At the ωB97M-V/SMD//B3LYP-D4 level, aqueous-phase silicon–nitrogen bond hydrolysis assisted by NH₃ in silicon nitride modeled as the Si(NH₂)₂(OH)-NH₂ cluster (explicit solvation by 3 extra waters, 1 molar etchant, direct channel, not via an adduct) (remark: this method missed its lab check) shows an electronic energy of the reactant complex relative to the isolated reactants of -45.4 kJ mol⁻¹, an electronic energy of the transition state in which Si-O forms, Si-N breaks and one H is transferred, measured from the separated reactants of -4.3 kJ mol⁻¹ and an electronic energy of the post-reaction complex with respect to the separated reactants of -90.6 kJ mol⁻¹.
At the ωB97M-V/SMD//B3LYP-D4 level, the reaction of H₃PO₄ with Si(OSiH₃)F₂–OSiH₃ (model compound for SiO₂) that cleaves the Si–O linkage in aqueous solution (1 M etchant, no further explicit water, associative path) (remark: this method missed its lab check) shows an electronic energy of the reactant complex relative to the isolated reactants of -37.9 kJ mol⁻¹, a TS1 electronic energy relative to the free reactants (Si-O bond forms) of -22.3 kJ mol⁻¹, an electronic energy change on forming the intermediate adduct from the isolated reactants of -27.4 kJ mol⁻¹, a relative electronic energy of transition state 2 (Si-O scission and H transfer, separated reactants as zero) of 5.9 kJ mol⁻¹ and an electronic energy of the post-reaction complex with respect to the separated reactants of -17.8 kJ mol⁻¹.
At the ωB97M-V/SMD//B3LYP-D4 level, Si–F bond cleavage in Si(OH)₃-F by H2O in aqueous solution (1 further explicit water, in pure water, associative path) (remark: this method missed its lab check) shows an electronic energy of the reactant complex relative to the isolated reactants of -38.4 kJ mol⁻¹, a TS1 electronic energy relative to the free reactants (Si-O bond forms) of -14.4 kJ mol⁻¹, an electronic energy change on forming the intermediate adduct from the isolated reactants of -18.8 kJ mol⁻¹, an electronic energy of TS2 (Si–F bond cleavage and 2 H transfers) relative to separated reactants of 40.1 kJ mol⁻¹ and an electronic energy of the post-reaction complex with respect to the separated reactants of -6.1 kJ mol⁻¹.
At the ωB97M-V/SMD//B3LYP-D4 level, the aqueous cleavage of the Ga-As bond of Ga(OH)2(H2O)-AsH2 (a cluster model of GaAs) by HF (1 further explicit water, etchant at 1 mol/L, a path on which the metal first binds the new group) (remark: this method missed its lab check; includes the metal's uptake of water; the metal may hold too few waters) shows an electronic energy of the reactant complex relative to the isolated reactants of -51.8 kJ mol⁻¹, a ΔEel(separated reactants → TS1, Ga–F formation + 2 H transfers) of -17.4 kJ mol⁻¹, an electronic energy change from the separated reactants to the first intermediate (metal bearing a new group other than water, bond still intact) of -78.0 kJ mol⁻¹, an electronic energy of the second transition state (3 hydrogen transfers) with respect to the isolated reactants of 9.7 kJ mol⁻¹, an electronic energy of the second intermediate (bond intact, new non-water ligand on the metal) relative to separated reactants of -41.0 kJ mol⁻¹ and an electronic energy of TS3 (Ga-As bond cleavage) relative to the separated reactants of -46.7 kJ mol⁻¹.
According to ωB97M-V/SMD//B3LYP-D4, the aqueous cleavage of the Si-O bond of Si(CH=CH2)(CH3)2-OSiH3 (a cluster model of a silylated oxide or low-k film) by acid hydrolysis with H3O⁺ (explicit solvation by 3 extra waters, 1 molar etchant, direct channel, not via an adduct) (remark: this method missed its lab check; probably too high, as the hydronium must stay beside the bond) has an electronic energy of the reactant complex relative to the isolated reactants of -33.8 kJ mol⁻¹, an electronic energy of the transition state relative to the separated reactants (Si-O forms, Si-O breaks and H transfer) of 40.5 kJ/mol and an electronic energy of the post-reaction complex with respect to the separated reactants of -17.7 kJ mol⁻¹.
According to ωB97M-V/SMD//B3LYP-D4, the reaction of the F⁻ anion with Si(OH)₂F–OSiH₃ (model compound for SiO₂) that cleaves the Si–O linkage in water (associative pathway, 2 additional explicit waters, etchant concentration 1 mol/L) (remark: this method missed its lab check) has an electronic energy of the reactant complex relative to the isolated reactants of -66.3 kJ mol⁻¹, a TS1 electronic energy relative to the free reactants (Si-F bond forms) of -63.7 kJ mol⁻¹, an electronic energy change on forming the intermediate adduct from the isolated reactants of -88.8 kJ mol⁻¹, a ΔE(TS2, Si–O cleavage) relative to separated reactants of -25.0 kJ mol⁻¹ and an electronic energy of the post-reaction complex with respect to the separated reactants of -76.9 kJ mol⁻¹.
At the ωB97M-V/SMD//B3LYP-D4 level, the aqueous cleavage of the Si-Si bond of Si(SiH3)(OH)2-SiH3 (a cluster model of silicon) by water (2 further explicit waters, in pure water, direct path with no adduct) (remark: this method missed its lab check) shows an electronic energy of the reactant complex relative to the isolated reactants of -42.9 kJ mol⁻¹, an electronic energy of the first transition state relative to the separated reactants (Si-O forms and Si-Si breaks) of 55.3 kJ/mol, an electronic energy of the reaction intermediate (bond broken, new group bound to the centre) relative to the isolated reactants of 49.6 kJ mol⁻¹, an electronic energy of the second saddle point (H transfer) relative to the separated-reactant asymptote of 58.2 kJ mol⁻¹ and an electronic energy of the post-reaction complex with respect to the separated reactants of -144.7 kJ mol⁻¹.
According to ωB97M-V/SMD//B3LYP-D4, reaction of aqueous HF and H₃O⁺ with the B(NH₂)₂–NHB(NH₂)₂ cluster (BN model) breaking the B–N bond (associative route in 1 M pre-associated etchant with 3 extra explicit solvent waters) (remark: this method missed its lab check) has an electronic energy of the reactant complex relative to the isolated reactants of -119.3 kJ mol⁻¹, a TS1 electronic energy relative to the free reactants (B-F bond forms) of -99.2 kJ mol⁻¹, a relative electronic energy of the first intermediate (adduct, separated reactants = 0) of -159.0 kJ mol⁻¹, an electronic energy of the second saddle point (H transfer) relative to the separated-reactant asymptote of -142.6 kJ mol⁻¹, a relative electronic energy of the second intermediate (adduct, separated reactants set to zero) of -195.5 kJ mol⁻¹ and a ΔE(TS3, H transfer) relative to isolated reactants of -134.6 kJ mol⁻¹.
According to ωB97M-V/SMD//B3LYP-D4, the wet chemical oxidation of the Ga-P bond in GaP (cluster model Ga(OH)₂(H₂O)-PH₂) by aqueous H₂O₂ (4 more waters included explicitly, 1 mol dm⁻³ etchant, oxidation proceeds stepwise) (remark: this method missed its lab check; includes the metal's uptake of water; the metal may hold too few waters) has an electronic energy of the reactant complex relative to the isolated reactants of -74.6 kJ mol⁻¹, a ΔEel(separated reactants → TS1, Ga–O formation + 2 H transfers) of -11.1 kJ mol⁻¹, an electronic energy change from the separated reactants to the first intermediate (metal bearing a new group other than water, bond still intact) of -61.3 kJ mol⁻¹, an electronic energy of the second transition state (2 hydrogen transfers) with respect to the isolated reactants of 13.6 kJ mol⁻¹, an electronic energy of the second intermediate (bond intact, new non-water ligand on the metal) relative to separated reactants of -45.6 kJ mol⁻¹ and an electronic energy of the post-reaction complex with respect to the separated reactants of -413.0 kJ mol⁻¹.
At the ωB97M-V/SMD//B3LYP-D4 level, the oxidation of the Si–Si bond in the silicon cluster model Si(OH)₃–Si(SiH₃)₃ by aqueous peracetic acid (3 more waters included explicitly, 1 mol dm⁻³ etchant, oxidation proceeds stepwise) (remark: this method missed its lab check) shows an electronic energy of the reactant complex relative to the isolated reactants of -55.7 kJ mol⁻¹, an Eel(TS1) − Eel(separated reactants) for Si–O bond formation with H transfer of 3.9 kJ mol⁻¹, a relative electronic energy of the first intermediate (adduct, separated reactants = 0) of -13.4 kJ mol⁻¹, an electronic energy of the second saddle point (H transfer) relative to the separated-reactant asymptote of -11.8 kJ mol⁻¹, a relative electronic energy of the second intermediate (adduct, separated reactants set to zero) of -26.1 kJ mol⁻¹ and an electronic energy of the third transition state relative to the separated reactants (Si-O forms, Si-Si breaks, O-O breaks and H transfer) of 2.5 kJ/mol.
At the ωB97M-V/SMD//B3LYP-D4 level, Si-C scission of SiF₃-C₆H₅ by HF₂⁻ in water, modelling a low-k film before or after plasma exposure (associative pathway, 3 additional explicit waters, etchant concentration 1 mol/L) (remark: this method missed its lab check) shows an electronic energy of the reactant complex relative to the isolated reactants of -28.9 kJ mol⁻¹, a relative electronic energy of the first intermediate (adduct, separated reactants = 0) of -81.0 kJ mol⁻¹, a TS2 electronic energy relative to the reactant asymptote, Si-F formation with H transfer of -54.5 kJ mol⁻¹, a relative electronic energy of the second intermediate (adduct, separated reactants set to zero) of -77.6 kJ mol⁻¹, a TS3 electronic energy referenced to the free reactants (Si-C bond-breaking and H-transfer step) of 9.5 kJ mol⁻¹ and an electronic energy of the post-reaction complex with respect to the separated reactants of -179.8 kJ mol⁻¹.
According to ωB97M-V/SMD//B3LYP-D4, the aqueous cleavage of the Si-O bond of Si(OH)3-OPO(OH)2 (a cluster model of phosphosilicate glass) by OH⁻ with N(CH3)4⁺ (associative route in 1 M pre-associated etchant with 3 extra explicit solvent waters) (remark: this method missed its lab check) has an electronic energy of the reactant complex relative to the isolated reactants of -184.7 kJ mol⁻¹, an Eel(TS1) − Eel(separated reactants) for Si–O bond formation with H transfer of -127.9 kJ mol⁻¹, an electronic energy change on forming the intermediate adduct from the isolated reactants of -148.2 kJ mol⁻¹, a ΔE(TS2, Si–O cleavage) relative to separated reactants of -143.1 kJ mol⁻¹ and an electronic energy of the post-reaction complex with respect to the separated reactants of -178.9 kJ mol⁻¹.